Simulation summary

When Cd3IBr5 (Cm) is calculated with HSE06+D3, the formation enthalpy is -0.93 eV atom⁻¹.
We ran linear response in PBEsol on SrPt3Al2 (P6/mmm) and found that its EPC constant λ is 0.27.